Calculated properties

Within transition-state theory on RPBE//r2SCAN+rVV10, the reaction AlMe3 → AlMe2* + Me* (dissociative adsorption) on adsorbate-free InAs(110) (A = 1.57 nm² per surface cell) (remark: r2SCAN+rVV10 missed its lab check on barriers) is found to have a log10 of the reaction rate per free site in s⁻¹ from the gas at 1 Torr and 100 °C of -5.0, a log10 of the reaction rate per free site in s⁻¹ from the gas at 1 Torr and 200 °C of -4.0, a log10 of the reaction rate per free site in s⁻¹ from the gas at 1 Torr and 300 °C of -3.3 and a log10 of the reaction rate per free site in s⁻¹ from the gas at 1 Torr and 400 °C of -2.8.